Computed values

Task: estimate the r²SCAN+rVV10 result for Ag (111) on InTaO₄ (010).
Answer: d_min (film–substrate) 2.32 Å and dipole potential step across the interface -0.339 eV